Calculated properties

We ran RPBE on r²SCAN geometries on [100](001) slip in cubic RhSi in P213 (interplanar spacing 1.43 Å at the slip plane) (remark: not checked against measurements) and found that its unstable stacking fault energy γ_usf with in-plane relaxation also allowed is 1293 mJ/m².
When slip by 1/2[1-10] on the (110) plane in cubic HfN in Fm-3m is calculated with PBEsol on r²SCAN geometries (remark: not checked against measurements), the unstable stacking fault energy γ_usf with relaxation only normal to the slip plane is 1465 mJ/m².
We ran LDA on r²SCAN geometries on slip by 1/6[11-2] on the (111) plane in cubic Al in Fm-3m (remark: not checked against measurements) and found that its unstable stacking fault energy γ_usf with relaxation only normal to the slip plane is 172 mJ/m² and its GSFE at full slip (normal relaxation only) is 132 mJ/m².
We ran LDA on r²SCAN geometries on slip by 1/3[11-20] on the (0001) plane in hexagonal ZrB2 in P6/mmm (interplanar spacing 1.78 Å at the slip plane) (remark: not checked against measurements) and found that its unstable stacking fault energy γ_usf with relaxation only normal to the slip plane is 3666 mJ/m².
We ran HSE06 on r²SCAN geometries on slip by 1/3[2-1-10] on the (0001) plane in hexagonal GaN in P63mc (shuffle set) (remark: not checked against measurements) and found that its unstable stacking fault energy γ_usf with relaxation only normal to the slip plane is 2624 mJ/m².
We ran RPBE on r²SCAN geometries on slip by 1/3[-12-10] on the (10-10) plane in hexagonal Be in P63/mmc (remark: not checked against measurements) and found that its unstable stacking fault energy γ_usf with relaxation only normal to the slip plane is 1028 mJ/m².
We ran RPBE on r²SCAN geometries on slip by 1/2[1-10] on the (111) plane in cubic PtAl2 in Fm-3m (interplanar spacing 1.71 Å at the slip plane) (remark: not checked against measurements) and found that its unstable stacking fault energy γ_usf with relaxation only normal to the slip plane is 1202 mJ/m².
When slip by 1/3[-12-10] on (10-10) in InN in P63mc (between atomic planes 2.08 Å apart, under 3% tensile strain along the plane's normal, counting the work against that constant stress) is calculated with LDA on r²SCAN geometries (remark: not checked against measurements), the unstable stacking fault energy γ_usf with relaxation only normal to the slip plane is 1428 mJ/m².
We ran PBEsol on r²SCAN geometries on slip by 1/2[1-10] on the (111) plane in cubic Ge in Fd-3m (glide-set plane) (remark: not checked against measurements) and found that its unstable stacking fault energy γ_usf with in-plane relaxation also allowed is 1482 mJ/m².
We ran DFT-r2SCAN on slip by 1/3[2-1-10] on the (0001) plane in hexagonal Ru in P63/mmc (remark: not checked against measurements) and found that its unstable stacking fault energy γ_usf with in-plane relaxation also allowed is 1013 mJ/m² and its u_max/u_slip on the γ-line, relaxed both normal to the plane and sideways is 0.3.
We ran RPBE on r²SCAN geometries on slip by [1-10] on (112) in NbAs in I41md (between atomic planes 1.89 Å apart) (remark: not checked against measurements) and found that its unstable stacking fault energy γ_usf with relaxation only normal to the slip plane is 2169 mJ/m².
We ran DFT-r2SCAN on slip by 1/6[11-2] on the (111) plane in cubic Pt in Fm-3m (εxx = εyy = +2%, with x and y in the plane) (remark: not checked against measurements) and found that its unstable stacking fault energy γ_usf with relaxation only normal to the slip plane is 422 mJ/m², its fraction of the full slip at which the generalized stacking fault energy peaks, relaxed only along the normal is 0.8, its ideal shear strength (atoms relaxed only normal to the slip plane) is 5.57 GPa and its GSFE at full slip (normal relaxation only) is 410 mJ/m².